When Cs₂GeSe₄ (C2/m, monoclinic) is calculated with r²SCAN+rVV10, the one-dimensional rms displacement of Cs atoms at 298 K is 0.170 Å, the one-dimensional rms displacement of Ge atoms at 298 K is 0.140 Å and the one-dimensional rms displacement of Se atoms at 298 K is 0.158 Å. When NbO2 (P-1) is calculated with r2SCAN, the one-dimensional rms displacement of Nb atoms at 298 K is 0.065 Å and the one-dimensional rms displacement of O atoms at 298 K is 0.079 Å. When Ba₅(BO₃)₃F (Pnma, orthorhombic) is calculated with r2SCAN, the one-dimensional rms displacement of Ba atoms at 298 K is 0.099 Å, the one-dimensional rms displacement of B atoms at 298 K is 0.093 Å, the one-dimensional rms displacement of O atoms at 298 K is 0.117 Å and the one-dimensional rms displacement of F atoms at 298 K is 0.144 Å. We ran r2SCAN on pyrite-type SnO2 (Pa-3) and found that its one-dimensional rms displacement of Sn atoms at 298 K is 0.055 Å and its one-dimensional rms displacement of O atoms at 298 K is 0.070 Å. When Ni₂P₂Se₃S₃ (P1, triclinic) is calculated with r²SCAN+rVV10, the one-dimensional rms displacement of Ni atoms at 298 K is 0.100 Å, the one-dimensional rms displacement of P atoms at 298 K is 0.087 Å, the one-dimensional rms displacement of Se atoms at 298 K is 0.096 Å and the one-dimensional rms displacement of S atoms at 298 K is 0.097 Å. When K₂Sc₂SnS₆ (C2/m, monoclinic) is calculated with r²SCAN+rVV10, the one-dimensional rms displacement of K atoms at 298 K is 0.135 Å, the one-dimensional rms displacement of Sc atoms at 298 K is 0.098 Å, the one-dimensional rms displacement of Sn atoms at 298 K is 0.093 Å and the one-dimensional rms displacement of S atoms at 298 K is 0.097 Å. We ran r2SCAN on calcium hafnate (CaHfO₃) (R3̄, rhombohedral) and found that its one-dimensional rms displacement of Ca atoms at 298 K is 0.078 Å, its one-dimensional rms displacement of Hf atoms at 298 K is 0.061 Å and its one-dimensional rms displacement of O atoms at 298 K is 0.079 Å. We ran r2SCAN on Zn₂Sn₃O₈ (P6₃mc, hexagonal) and found that its one-dimensional rms displacement of Zn atoms at 298 K is 0.082 Å, its one-dimensional rms displacement of Sn atoms at 298 K is 0.066 Å and its one-dimensional rms displacement of O atoms at 298 K is 0.078 Å. We ran r2SCAN on Sr3NF3 (Pm-3m) and found that its one-dimensional rms displacement of Sr atoms at 298 K is 0.092 Å, its one-dimensional rms displacement of N atoms at 298 K is 0.084 Å and its one-dimensional rms displacement of F atoms at 298 K is 0.124 Å. When Rb3AuSi4 (Pmmn) is calculated with r2SCAN, the one-dimensional rms displacement of Rb atoms at 298 K is 0.191 Å, the one-dimensional rms displacement of Au atoms at 298 K is 0.129 Å and the one-dimensional rms displacement of Si atoms at 298 K is 0.138 Å. When Ca₂In₂S₅ (P3̄m1, trigonal) is calculated with r²SCAN+rVV10, the one-dimensional rms displacement of Ca atoms at 298 K is 0.105 Å, the one-dimensional rms displacement of In atoms at 298 K is 0.112 Å and the one-dimensional rms displacement of S atoms at 298 K is 0.109 Å. When CuV(PO₄)₂ (P2₁/m, monoclinic) is calculated with r2SCAN, the one-dimensional rms displacement of Cu atoms at 298 K is 0.095 Å, the one-dimensional rms displacement of V atoms at 298 K is 0.070 Å, the one-dimensional rms displacement of P atoms at 298 K is 0.071 Å and the one-dimensional rms displacement of O atoms at 298 K is 0.089 Å. We ran r2SCAN on SrMgGe₂O₆ (C2/c, monoclinic) and found that its one-dimensional rms displacement of Sr atoms at 298 K is 0.082 Å, its one-dimensional rms displacement of Mg atoms at 298 K is 0.076 Å, its one-dimensional rms displacement of Ge atoms at 298 K is 0.066 Å and its one-dimensional rms displacement of O atoms at 298 K is 0.085 Å. When NiRhF₆ (R3̄, rhombohedral) is calculated with r²SCAN+U, the one-dimensional rms displacement of Ni atoms at 298 K is 0.083 Å, the one-dimensional rms displacement of Rh atoms at 298 K is 0.074 Å and the one-dimensional rms displacement of F atoms at 298 K is 0.106 Å. When BiScO3 (R3c) is calculated with r2SCAN, the one-dimensional rms displacement of Bi atoms at 298 K is 0.086 Å, the one-dimensional rms displacement of Sc atoms at 298 K is 0.074 Å and the one-dimensional rms displacement of O atoms at 298 K is 0.092 Å. We ran r²SCAN+rVV10 on Na4HgAs2 (R-3m) and found that its one-dimensional rms displacement of Na atoms at 298 K is 0.163 Å, its one-dimensional rms displacement of Hg atoms at 298 K is 0.144 Å and its one-dimensional rms displacement of As atoms at 298 K is 0.130 Å. When orthorhombic thulium cobaltite is calculated with r²SCAN+U, the one-dimensional rms displacement of Tm atoms at 298 K is 0.059 Å, the one-dimensional rms displacement of Co atoms at 298 K is 0.049 Å and the one-dimensional rms displacement of O atoms at 298 K is 0.066 Å. When CdZn₇Se₈ (F4̄3m, cubic) is calculated with r2SCAN, the one-dimensional rms displacement of Cd atoms at 298 K is 0.126 Å, the one-dimensional rms displacement of Zn atoms at 298 K is 0.116 Å and the one-dimensional rms displacement of Se atoms at 298 K is 0.101 Å. We ran r²SCAN+rVV10 on Ag₂MgP₂S₆ (C2/c, monoclinic) and found that its one-dimensional rms displacement of Ag atoms at 298 K is 0.199 Å, its one-dimensional rms displacement of Mg atoms at 298 K is 0.118 Å, its one-dimensional rms displacement of P atoms at 298 K is 0.096 Å and its one-dimensional rms displacement of S atoms at 298 K is 0.111 Å. When SrLa2HfO6 (R3) is calculated with r2SCAN, the one-dimensional rms displacement of Sr atoms at 298 K is 0.082 Å, the one-dimensional rms displacement of La atoms at 298 K is 0.080 Å, the one-dimensional rms displacement of Hf atoms at 298 K is 0.067 Å and the one-dimensional rms displacement of O atoms at 298 K is 0.094 Å. When CsGaS₃ (P2₁/c, monoclinic) is calculated with r²SCAN+rVV10, the one-dimensional rms displacement of Cs atoms at 298 K is 0.185 Å, the one-dimensional rms displacement of Ga atoms at 298 K is 0.134 Å and the one-dimensional rms displacement of S atoms at 298 K is 0.151 Å. When BaCaSi (Pnma) is calculated with r2SCAN, the one-dimensional rms displacement of Ba atoms at 298 K is 0.127 Å, the one-dimensional rms displacement of Ca atoms at 298 K is 0.114 Å and the one-dimensional rms displacement of Si atoms at 298 K is 0.110 Å. We ran r2SCAN on orthorhombic nickel germanide and found that its one-dimensional rms displacement of Ni atoms at 298 K is 0.074 Å and its one-dimensional rms displacement of Ge atoms at 298 K is 0.072 Å. We ran r2SCAN on aluminium arsenate (AlAsO₄) (I4̄, tetragonal) and found that its one-dimensional rms displacement of Al atoms at 298 K is 0.100 Å, its one-dimensional rms displacement of As atoms at 298 K is 0.097 Å and its one-dimensional rms displacement of O atoms at 298 K is 0.128 Å.